Calculated properties

| Compound | Symmetry | Functional | Volume [Å³/atom] |
|---|---|---|---|
| Ca₂Ti₃O₈ (calcium titanium oxide) | No. 166 | PBE0 | 12 |